DFT results

We ran rev-vdW-DF2 on a single Zr_Al defect in the first atomic layer of RuAl(110) (Al/Ru termination) and found that its height h of Zr above the top atoms of the bare surface is 0.20 angstrom, its Zr offset from the lattice site is 0.20 angstrom, its distance between Zr and the closest Ru atom is 2.65 angstrom, its distance between Zr and the closest Al atom is 3.04 angstrom, its q_Bader(Zr) is 1.29 e and its maximum host-atom displacement Δr_max is 0.08 angstrom.